[rev-vdW-DF2] F-precovered Mo(321) (10.8 F per nm²) with adsorbed HCOOH, surface cell area 1.11 nm²: shortest O–Mo bond length between adsorbate and surface = 2.29 Å, length of the longest O-C bond within the adsorbed species = 1.30 Å, C–H bond length in the adsorbate = 1.10 Å, O–H bond length in the adsorbate = 1.01 Å